Computed values

Formula & Symmetry & Case & Functional & Remark & Result \\
\hline
the reaction Ti(NH)Br2* → TiNBr2* + H* on N/Ti-terminated TiN(100) & - & - & r²SCAN+rVV10//rev-vdW-DF2 & the same calculation in rev-vdW-DF2 missed its lab check & Ea from the adsorbed reactant 1.24 eV \\
HfCd & P4/nmm & r2SCAN structure & LAK + Boltzmann transport with a constant mean free path & the same calculation in r2SCAN missed its lab check; a component's sign depends on the scattering that is assumed & ordinary Hall effect (OHE) coefficient in a weak a-axis magnetic field at 295 K (negative for electrons) 5.84 ×10⁻¹⁰ m³/C; normal Hall coefficient at 295 K in a weak magnetic field parallel to c (negative for n-type conduction) -2.00 ×10⁻¹⁰ m³/C; direction-averaged ordinary low-field Hall coefficient RH at 295 K (negative for electrons) 3.23 ×10⁻¹⁰ m³/C \\
ligand substitution reaction [Ru(H2O)6]³⁺ + C2H3N3 → [Ru(C2H3N3)(H2O)5]³⁺ + H2O in water & - & ligand, in any protonation state: 1,2,4-triazole & ωB97M-V/C-PCM//B3LYP-D4 with no outer waters & the same calculation in ωB97M-V/SMD missed its lab check & log10 of the complex formation constant at 25 °C 13.9 \\
hydroxylated m-ZrO2(-111) with 4.5 bridging OH/nm² & - & reaction Ru(tmm)(CO)3 → Ru(tmm)(CO)2* + CO (Ru(tmm)(CO)3 = tricarbonyl(trimethylenemethane)ruthenium) at a full inhibitor layer of aniline (bound by aniline + OH* → C6H6N* + H2O; 2.3 per nm²), 1.33 nm² cell, gas at 10 Pa & transition-state theory on r²SCAN+rVV10 & not checked against measurements; other bonds change too; with estimated vibrations & lg(r_net / s⁻¹) per site, competing pathways excluded, T = 150 °C -16.9; lg(r_net / s⁻¹) per site, competing pathways excluded, T = 250 °C -13.8; lg(r_net / s⁻¹) per site, competing pathways excluded, T = 350 °C -11.7 \\
dissociation of SiN(C(CH3)(NCH3))(CH3)* into Me-amd* and Si* on the Rh(111) surface & - & Me-amd: N,N'-dimethylacetamidinate & rev-vdW-DF2 & this method missed its lab check & Ea from the adsorbed reactant 0.30 eV \\
YPd2Si2 & I4/mmm & (001) top surface, current in that plane and perpendicular to [100], single crystal with fully diffuse surfaces & r²SCAN + a Boltzmann size-effect model & not checked against measurements; its bulk resistivity comes from a calculation that missed its lab check & square-wire resistivity at 295 K and 5 nm linewidth 55.6 μΩ cm; square-wire resistivity at 295 K and 10 nm linewidth 37.7 μΩ cm; square-wire resistivity at 295 K and 20 nm linewidth 28.8 μΩ cm \\
In-Ga-Zn oxide (amorphous, 1:3:2 metal atomic ratio) & - & Ga atom (neighbours O at 1.87, 1.88 and 1.89 Å; H at 1.56 Å; nearest metal Ga at 2.97 Å; 1.56 Å from the defect) at an O vacancy holding one H (charge +1; as H on metal; the missing O was bonded to 1 In, 1 Ga and 2 Zn; nearest metals Ga at 1.7 Å, Zn at 2.1 Å, Zn at 2.3 Å, In at 2.8 Å and Ga at 3.5 Å) & LAK ΔSCF on r²SCAN geometries & not checked against measurements; a learned potential made the glass; without the cell's charged background, about 0.2 eV higher per unit of positive charge & Ga 2p XPS binding energy shift vs. the mean over Ga atoms in the defect-free film 0.74 eV \\
Al at an Ru site in a-Ru50Ta50 & - & mean over sites & DFT (r2SCAN) & this method missed its lab check; a learned potential made the glass; only 1 site gave a value; sites were chosen for an easy hop of the host's atom & activation energy offset from ruthenium self-diffusion by vacancy hopping (migration energy difference minus vacancy binding energy) -0.14 eV \\
amorphous Si3N4 with 4.3 F and 4.3 NH per nm² & - & etch step (*N)SiF3 + HF(g) → *NH + SiF4(g) (HF breaking the last Si-N back bond; once the site has reacted with 2 HF), at the Si that starts bonded to F at 1.57, F at 1.58, F at 1.58 and N at 1.67 Å, whose 1.67 Å bond breaks, 1.16 nm² cell & r²SCAN+rVV10 & one patch of a glass that a learned potential made; one site of one small amorphous model; the surface is metastable, as it has a lower form & zero-point energy correction to the barrier relative to the adsorbed reactant -0.05 eV; ZPE(TS) − ZPE(separated reactants) 0.00 eV; ΔZPE for reactant adsorption 0.05 eV \\
GaN(0001), with OH on three in four of the top Ga atoms and H2O on the rest & - & reaction OH* + BuSH → SBu* + H2O (BuSH = butanethiol), 1.05 nm² cell & r²SCAN+rVV10 & not checked against measurements; other bonds change too; the polar slab has an unscreened field; the slab has a lower form & ΔE, separated reactants → adsorbed products -0.63 eV; ΔE, separated reactants → separated products -0.07 eV; desorption energy E_des of the gas-phase product 0.56 eV \\
aqueous conversion of [Cu(C3H2O4)2(H2O)]²⁻ (square pyramidal, doublet, ligand bound by 4 carboxyl O) to [Cu(C3H2O4)2]²⁻ (square planar, doublet, ligand bound by 4 carboxyl O) & - & balanced by liquid water; ligand, in any protonation state: malonate & r²SCAN-D4/SMD//B3LYP-D4 with no outer waters & not checked against measurements & standard Gibbs free energy change at 25 °C 0.2 kJ/mol \\
reaction SiH2N(CH3)2* → N(CH3)2* + SiH2* on Si-terminated PtSi(011) (axes b < a < c) & - & - & RPBE//rev-vdW-DF2 & not checked against measurements & ΔE of reaction with adsorbates at infinite separation -0.07 eV \\
NH/Ti5Si3(0001), Si/Ti-terminated surface & - & 1.44 nm² cell & optB88-vdW//rev-vdW-DF2 & not checked against measurements; the program warned about an electronic state & average formation energy per adsorbate with respect to NH3 and H2 gases, 0.7 adsorbates/nm² -2.06 eV \\
In-Ga-Zn oxide (amorphous, 2:1:1 metal atomic ratio) & - & O atom (neighbours Zn at 1.95 Å (which has 4 O), In at 2.03 Å (6 O), In at 2.06 Å (5 O); 2.58 Å from the defect) at interstitial H (charge -1; as H on metal; nearest metals Ga at 1.6 Å, In at 2.1 Å, Ga at 2.9 Å, Ga at 3.3 Å and Ga at 3.7 Å) & LAK ΔSCF on r²SCAN geometries & not checked against measurements; a learned potential made the glass; usually not the lowest form at this charge; includes a lasting rearrangement of the glass; without the cell's charged background, about 0.2 eV higher per unit of positive charge & O 1s XPS binding energy shift vs. the mean over O atoms in the defect-free film -0.55 eV \\
sapphire (aluminum(III) oxide) & - & Al vacancy (VAl), charge -1, spin 1, about C1 symmetry, nucleus: Al with 6 O at 1.83 to 1.99 Å, 1.93 Å from the atom with the most spin & PBEsol on HSE06 geometries & the isotropic part lacks core polarization & isotropic hyperfine parameter a for ²⁷Al -8.86 MHz; axial part b of the aluminum-27 hyperfine interaction (A∥ = A_iso + 2b) 0.46 MHz \\
gas-phase reaction SiH2Br2 → SiHBr + HBr & - & - & ωB97M-V in PySCF & this method missed its lab check on main-group barriers & one-step enthalpy of activation, 298 K 272.8 kJ/mol \\
(0001)-oriented wurtzite Al0.67Sc0.33N between short-circuited nitrogen-terminated HfN(111) electrodes & - & 8 cation planes thick, ordered alloy with zigzag chains of the rarer cation, rock-salt HfN strained to fit the film, abrupt single-domain model, at the interface that the polarization points away from & r²SCAN+rVV10 & not checked against measurements; an electrode reconstructed & interfacial N–Hf contact density (N in the film, Hf in the electrode) 7.2 per nm²; shortest distance from a film nitrogen atom to an electrode hafnium atom 2.06 Å; average N(film)–Hf(electrode) bond length 2.06 Å; interfacial Al–Hf contact density (Al in the film, Hf in the electrode) 14.5 per nm²; shortest distance from a film aluminum atom to an electrode hafnium atom 3.29 Å; average Al(film)–Hf(electrode) bond length 3.32 Å \\
single Ne atom interacting with a perfect free-standing monolayer of 1H-MoSe2 & - & in its well within the opening & r²SCAN+rVV10 & - & distance from the midplane of the sheet 0.00 Å; atoms-in-molecules (Bader) charge of the neon atom -0.12 e; shortest distance between the guest Ne and the Mo atoms of the sheet 2.18 Å; aperture expansion (mean in-plane nearest-neighbor displacement away from the guest) 0.27 Å; maximum atomic displacement in the sheet 0.27 Å; total m_spin 0.00 μB \\
scission of surface-bound SiH3N(CH3)2 into surface-bound N(CH3)2 and SiH3 on the Co/Si termination of CoSi(100) & - & - & harmonic transition-state theory on optB88-vdW//rev-vdW-DF2 & the same calculation in rev-vdW-DF2 missed its lab check on barriers; it probably has a faster way to split & log10 of the forward rate constant in s⁻¹ at 200 °C 2.2; log10 of the forward rate constant in s⁻¹ at 300 °C 4.1; log10 of the forward rate constant in s⁻¹ at 400 °C 5.4; base-10 logarithm of the per-site reverse rate constant in s⁻¹ at 300 °C and unit coverages 4.5; log10 of the reactive sticking coefficient at 300 °C 0.0 \\
α-AlF3(01-12) at its sixfold site & - & ligand transfer F* + SiCl4 → Cl* + SiFCl3, which hands Cl to a top Al atom (originally bonded to 6 F; already with 1 Cl in place of as many F), 1.92 nm² cell & rev-vdW-DF2//r²SCAN+rVV10 & not checked against measurements & adsorption energy of the unreacted molecule (negative = exothermic) -0.48 eV; reaction energy from the separated reactants to the adsorbed products, before desorption 0.45 eV; reaction energy from the separated reactants to the separated products, in the surface's lowest form found 0.39 eV \\
SiCl on the Si-terminated tetragonal MoSi2(112) surface at an initial O coverage of 14.5 atoms/nm² & - & 1.24 nm² cell & optB88-vdW//rev-vdW-DF2 & the same calculation in rev-vdW-DF2 missed its lab check on clean surfaces; the surface itself rearranges; the layer rearranges into a higher form than its reference, and a lower one may exist; the layer has a lower arrangement that the search missed; may include a further rebuilding of the surface & ΔEf (vs. SiH4(g), HCl(g), H2(g)) -0.62 eV; ΔE_ads relative to the clean surface (positive = weaker adsorption) 0.36 eV \\
bare Ru(0001) & - & reaction HfCp(NMe2)3 → C11H22HfN3* + H* (by C-H scission; HfCp(NMe2)3 = (cyclopentadienyl)tris(dimethylamido)hafnium) at a full inhibitor layer of iodoethane (bound by EtI → C2H4* + I* + ½ H2; 2.5 per nm²), 1.57 nm² cell & r²SCAN+rVV10 & an unconfirmed saddle & C–H distance between the reacting atoms in the transition state 2.20 Å; H–Ru distance between the reacting atoms in the transition state 1.67 Å; C–Ru distance between the reacting atoms in the transition state 3.47 Å \\
tantalum(IV) carbide & Fm-3m, #225 & V_Ta migration, self-diffusion & RPBE on r²SCAN geometries & not checked against measurements; activation energies built on it missed their lab check & migration barrier in all three dimensions 5.27 eV \\
Sc-substituted m-phase Hf0.5Zr0.5O2 (P21/c) with a Sc cation fraction of 6.25% and a compensating O-vacancy fraction of 1.56% & - & clamped to the polar phase's (111) plane at 0% biaxial strain, in its own lowest orientation, one quasi-random Hf15Zr15Sc2O63 cell & DFT (PBEsol) & not checked against measurements; the monoclinic phase is strongly distorted & pseudocubic short-axis length 5.067 Å; intermediate axis length of the pseudocubic unit cell 5.171 Å; max(apc, bpc, cpc) 5.374 Å \\
Ru2Al3 & I4/mmm, #139 & Os2Al3-type structure, in tension along [001], other stresses relaxed & DFT (r2SCAN) & - & elastic strain energy per atom under a tensile strain of 1% 1.0 meV per atom; elastic strain energy per atom under a tensile strain of 2.5% 6.0 meV per atom; elastic strain energy per atom under a tensile strain of 5% 21.6 meV per atom; elastic strain energy per atom under a tensile strain of 7.5% 44.2 meV per atom; elastic strain energy per atom under a tensile strain of 10% 71.9 meV per atom; elastic strain energy per atom under a tensile strain of 12.5% 103.2 meV per atom \\
the reaction CH3* + O* → CH2* + OH* on Co(0001) & - & - & r²SCAN+rVV10//rev-vdW-DF2 & not checked against measurements & ΔE of reaction with adsorbates at infinite separation 0.41 eV \\
amorphous Si4O5N2 & - & reaction Si-O + H2O → Si-OH + H-O of one molecule with one Si-O bond, at one 1.65 Å bond picked for a low transition state, with the attacked Si bonded to 2 O and 2 N, and the leaving O to 2 Si at an angle of 91° to the bond & rev-vdW-DF2 on r²SCAN+rVV10 geometries & barely checked against measurements; a learned potential made the glass; probably about 0.2 eV too low, to judge by coupled cluster on molecules; the highest of 2 saddles & saddle-point energy (isolated molecule + pristine glass taken as zero) 0.17 eV; transition-state energy above the molecule's lowest state beside the bond 0.22 eV \\
reaction TiCl4* + SiCl3* → TiCl3* + SiCl4* on Si-terminated C49-TiSi2(021) (axes a < c < b) & - & - & harmonic transition-state theory on r²SCAN+rVV10//rev-vdW-DF2 & the same calculation in rev-vdW-DF2 missed its lab check on barriers; the surface itself rearranges; the path may rise further; only an estimate, as no saddle converged; further bonds break past the saddle & base-10 logarithm of the per-site reverse rate constant in s⁻¹ at 300 °C and unit coverages 11.1 \\
lanthanum disilicide & I41/amd, #141 & off-center Cl on the La site & DFT (r2SCAN) & not checked against measurements & formation energy above that of the most favorable Cl site, at the La-rich extreme where the formation energy of a native defect falls to zero 2.39 eV; formation energy above that of the most favorable Cl site, at the Si-rich extreme where the formation energy of a native defect falls to zero 0.00 eV; formation energy relative to the most stable Cl site, at the midpoint of the chemical potential range 0.65 eV \\
amorphous HfO2 with 6.7 OH per nm², then modified (OH replaced by F: 0.8 per nm²) & - & recoil ejection of HfF from the surface, kick along the outward normal to the group HfF as a whole, which has 6 Hf-O bonds to the surface and whose Hf lies 1.67 Å below the highest atom, 1.19 nm² cell at 0 K & DFT (r2SCAN) & not checked against measurements; a learned potential made the glass & energy required to fully detach neutral HfF without re-optimisation of either fragment 20.36 eV \\
Ta(110) with adsorbed SiH3(NiPr2) and no other surface species or termination layer & - & coverage 0.81 per nm², reacted: split into SiC6H14N (on Ta) and 3 × H (on Ta), 3 Si-H bonds opened & vdW-DF2 & the same calculation in r2SCAN+rVV10 missed its lab check; other products may be lower & reactive chemisorption energy, gas-phase reference (negative = exothermic) -3.64 eV \\
α-cristobalite SiO2(101) surface with 4.9 single silanol groups per nm² & - & band of the Hf-N stretch of NH bonded to Hf and N (mixed with the skeletal bend at NH bonded to Hf and N; one mode per cell) at the reacting site after the step O-HfCl3* + N2H4 → O-HfCl2(NHNH2)* + HCl (earlier: HfCl4 binds at O-H and loses Cl as HCl), 1.6 nm² cell & r²SCAN+rVV10 & the product may have lower forms & mean length of the bonds involved in the stretch 2.074 Å; bond-parallel Cartesian force constant k∥ between the two bonded atoms 14.3 eV/Å²; relative contribution of the named vibration to the band 55 % \\